[r²SCAN] ReSi (P213), (210) surface: surface energy = 2.62 J/m2
[r²SCAN] InAl3Te4 (P63mc), (0001) surface: surface energy = 0.03 J/m2